Computed values

SnAsSe₃, isolated sheet, bilayer, 0° twist, Se atop Se | BEEF-vdW | electronic density of states near the Fermi level (within about 0.2 eV): 0.605 states/eV per atom | adhesion energy between the two layers: 0.168 J m-2